Calculated properties

Calculations on WIrNi4 (space group F-43m, cubic) with OFR2 yield a calculated bandgap of 0.00 eV.
Calculations on Cs2PdTe2 (space group Immm, orthorhombic) with WC yield a calculated bandgap of 0.62 eV.
With HSE03, we obtain for Ti8Ru3Pd (space group P4/mmm, tetragonal) a calculated bandgap of 0.00 eV.
Calculations on Ca2SiSe4 (space group P21/m, monoclinic) with M06 yield a calculated bandgap of 3.63 eV.
With DFT-HSE06, we obtain for Au7In2Ga2 (space group C2/m, monoclinic) (-1.5% biaxial strain in the (001) plane) a calculated bandgap of 0.00 eV.
With DFT-r2SCAN, we obtain for WTi2Al3 (space group Amm2, orthorhombic) (-2.4% uniaxial strain along [001]) a calculated bandgap of 0.00 eV.
With DFT-r2SCAN, we obtain for Ga4Al2P3As3 (space group Pm) a calculated bandgap of 1.55 eV.
With HSE12s, we obtain for MgCdHg2Se4 (space group I-42m, tetragonal) a calculated bandgap of 1.21 eV.